DFT results

compound  symmetry  functional  occupation n_4d per Y atom  band center ε_4d − EF of occupied Y states [eV]  occupation n_3p per Al atom  band center ε_3p − EF of occupied Al states [eV]  occupation n_5s per Te atom  band center ε_5s − EF of occupied Te states [eV]
Y6AlTe3Se2  C2/m, #12  r2SCAN+rVV10  2.1  -3.07  2.5  -1.27  1.6  -12.59